At the optB88-vdW//rev-vdW-DF2 level, MoP(PF3)* dissociation to MoP* + PF3* on β-Mo2N(001) (Mo/N termination) (remark: this method puts whole depositions too far uphill) shows a ΔE_rxn (species adsorbed separately) of 0.38 eV.
At the r2SCAN+rVV10//rev-vdW-DF2 level, the reaction CH2CH(CH)O* → CHCH(CH)O* + H* on Ir(100) (remark: not checked against measurements) shows a ΔE_rxn (species adsorbed separately) of -0.06 eV.
According to HSE06-D3(BJ)//r2SCAN+rVV10, the reaction C3H7* → H* + C3H6(g) (β-hydride elimination; the group's β H atom goes to a surface Ge atom that is two bonds from its site) at the two atoms of one dimer (Ge-C3H7 and Ge-H) on Ge/Si(001)-2×1 with its top layer made of Ge and nothing else adsorbed (calculated in a cell of 2.36 square nanometers) (remark: not checked against measurements; a state with two lone dangling bonds may have a lower, spin-polarized form) has a reaction energy to the separated products of 2.02 eV, a reaction energy with the products still adsorbed of 1.19 eV and a desorption energy E_des of the gaseous product of 0.83 eV.
At the r2SCAN+rVV10//rev-vdW-DF2 level, the reaction Ru(C2H5)Cp(CO)2* + O* → Ru(CH3CH)Cp(CO)2* + OH* on Ru(10-11) (remark: this method puts whole depositions too far uphill; an adsorbate's ring lies on the surface, and has nearly left its metal) shows a ΔE_rxn (species adsorbed separately) of -0.58 eV.